DFT results

Calculations on the reaction CCHCHCHCHCC* + O* → CCHCHCCHCC* + OH* on the Mo(110) surface with optB88-vdW//rev-vdW-DF2 (remark: the same calculation in rev-vdW-DF2 missed its lab check) yield a reaction barrier referenced to the separately adsorbed reactants of 1.69 eV.

With RPBE//rev-vdW-DF2, we obtain for adsorbed TaHF<sub>4</sub> + adsorbed H → adsorbed TaF<sub>4</sub> + adsorbed H<sub>2</sub> on Al-terminated Al<sub>3</sub>Ta(110) a reaction barrier referenced to the separately adsorbed reactants of 0.62 eV.

With rev-vdW-DF2, we obtain for the reaction IrCl3* + Si(CH3)3* → IrCl2* + SiCl(CH3)3* on Ir(111) (remark: this method missed its lab check) a reaction barrier referenced to the separately adsorbed reactants of 1.45 eV.

Calculations on the reaction CH<sub>2</sub>C(C)CH<sub>2</sub>* + O* → CH<sub>2</sub>C(C)CH* + OH* on the Ru(0001) surface with RPBE//rev-vdW-DF2 yield a reaction barrier referenced to the separately adsorbed reactants of 1.72 eV.

Calculations on *MoF<sub>6</sub> + *SiH<sub>3</sub> → *MoF<sub>5</sub> + *SiH<sub>3</sub>F on Si-terminated tetragonal-phase MoSi<sub>2</sub>(112) with optB88-vdW//rev-vdW-DF2 (remark: the same calculation in rev-vdW-DF2 missed its lab check; the saddle is only one stage's, and another may be higher; DFT didn't follow the whole path) yield a reaction barrier referenced to the separately adsorbed reactants of 1.62 eV.

With r2SCAN+rVV10//rev-vdW-DF2, we obtain for the reaction Ti(CH3CH(CH3)O)4* + H* → Ti(CH3CH(CH3)O)3* + CH3CH(CH3)OH* on Si-terminated C49-TiSi2(021) (axes a < c < b) (remark: the same calculation in rev-vdW-DF2 missed its lab check; the saddle is only one stage's, and another may be higher; a lower path, on which other bonds change too, may exist; DFT didn't follow the whole path) a reaction barrier referenced to the separately adsorbed reactants of 2.28 eV.

Calculations on the reaction Rh(EtCp)(CO)2* + H* → Rh(CO)2* + EtCpH* on Rh(111) (EtCpH: 1-ethylcyclopentadiene) with optB88-vdW//rev-vdW-DF2 (remark: the same calculation in rev-vdW-DF2 missed its lab check; the path may rise further; only an estimate, as no saddle converged) yield a reaction barrier referenced to the separately adsorbed reactants of 1.13 eV.

Calculations on the surface reaction Al(CH3)2Cl(ads) + RuCl4(ads) → Al(CH3)2Cl2(ads) + RuCl3(ads) on Al-terminated RuAl(100) with optB88-vdW//rev-vdW-DF2 (remark: the same calculation in rev-vdW-DF2 missed its lab check; close to its periodic image, so may depend on the cell's size; further bonds break past the saddle) yield a reaction barrier referenced to the separately adsorbed reactants of 0.71 eV.

Calculations on Al(C2H5)3(ads) + TiI4(ads) → Al(C2H5)3I(ads) + TiI3(ads) on Al-terminated γ-TiAl(110) with optB88-vdW//rev-vdW-DF2 (remark: the same calculation in rev-vdW-DF2 missed its lab check; an adsorbed state has a lower form, perhaps behind a barrier; a lower minimum lies just before the saddle; only an estimate, as no saddle converged; the top lies below the separated reactants or products) yield a reaction barrier referenced to the separately adsorbed reactants of -0.69 eV.

Calculations on the formation of Ti(N(CH<sub>3</sub>)<sub>2</sub>)2Cl* and AlH<sub>3</sub>Cl* from Ti(N(CH<sub>3</sub>)<sub>2</sub>)2Cl<sub>2</sub>* and AlH<sub>3</sub>* on the Al termination of Al<sub>3</sub>Ti(110) with r2SCAN+rVV10//rev-vdW-DF2 (remark: the same calculation in rev-vdW-DF2 missed its lab check) yield a reaction barrier referenced to the separately adsorbed reactants of 0.72 eV.

With r2SCAN+rVV10//rev-vdW-DF2, we obtain for the reaction N<sub>2</sub>H<sub>4</sub>* + Cl* → NH<sub>2</sub>NH* + HCl* on the Ni(111) surface (remark: the same calculation in rev-vdW-DF2 missed its lab check; probably too high; only an estimate, as no saddle converged) a reaction barrier referenced to the separately adsorbed reactants of 1.44 eV.

With r2SCAN+rVV10//rev-vdW-DF2, we obtain for the reaction CH<sub>3</sub>N(CH<sub>3</sub>)CHC(CH<sub>2</sub>)O* + O* → CH<sub>3</sub>N(CH<sub>2</sub>)CHC(CH<sub>2</sub>)O* + OH* on the Cu(111) surface (remark: the same calculation in rev-vdW-DF2 missed its lab check) a reaction barrier referenced to the separately adsorbed reactants of 0.64 eV.

With r2SCAN+rVV10//rev-vdW-DF2, we obtain for the reaction of adsorbed Co(CH<sub>2</sub>CHCH<sub>2</sub>) with adsorbed H to give adsorbed Co and adsorbed CH<sub>3</sub>CHCH<sub>2</sub> on the Si-terminated (111) surface of CoSi<sub>2</sub> (remark: the same calculation in rev-vdW-DF2 missed its lab check; the saddle is only one stage's, and another may be higher; DFT didn't follow the whole path) a reaction barrier referenced to the separately adsorbed reactants of 1.35 eV.

With RPBE//rev-vdW-DF2, we obtain for the reaction Al(CH3CH(CH2)CH3)* + H* → Al* + CH3CH(CH3)CH3* on Al-terminated θ-CuAl2(001) (remark: a lower minimum lies just before the saddle) a reaction barrier referenced to the separately adsorbed reactants of 1.34 eV.

With RPBE//rev-vdW-DF2, we obtain for the reaction MoF6* + H* → MoF5* + HF* on Si-terminated Mo3Si(110) a reaction barrier referenced to the separately adsorbed reactants of 1.79 eV.

With r2SCAN+rVV10//rev-vdW-DF2, we obtain for the reaction SiH<sub>4</sub>* + F* → SiH<sub>3</sub>* + HF* on the W(110) surface (remark: the same calculation in rev-vdW-DF2 missed its lab check; probably too high; only an estimate, as no saddle converged; the top lies below the separated reactants or products) a reaction barrier referenced to the separately adsorbed reactants of 1.39 eV.